DFT results

Compound	Space group	Case	Theory	Remark	Surface formation energy [J/m²]
tetragonal Ge1 Pt5 Sc1	P4/mmm	(112) surface	r²SCAN	-	1.8
monoclinic Ca1 Cs2 I6 Sn1	P21/c	(110) surface	r2SCAN+rVV10	-	0.3
orthorhombic Be3 Hg1 Te6 Zn2	Pmc21	(110) surface	r²SCAN	-	0.2
Ta2Fe3AlSb	R3m	(11-20) surface, no spin	r²SCAN	-	2.5
cubic ordered Hg0.25Cd0.75Te	P-43m	(331) surface	r2SCAN+rVV10	-	0.4
triclinic Ac1 La3 O13 Si4	P-1	(010) surface	r²SCAN	-	0.8
LiTiSiO4	P4122	(001) surface	r²SCAN	-	1.3
monoclinic As2 Se7 Sr10	P21/c	(12-1) surface	r²SCAN	perhaps lowered by a distortion	0.6
monoclinic O7 Ti1 V2	C2	(11-1) surface	r²SCAN	may be polar	0.7
hexagonal B1 Ni6 Si2	P-62m	(21-31) surface, no spin	r²SCAN	-	2.3
orthorhombic Cl4 Li2 Mg1	Cmmm	(100) surface	r2SCAN+rVV10	-	0.3
Sn9Sb6OSe2	P31m	(10-10) surface	r²SCAN	-	0.3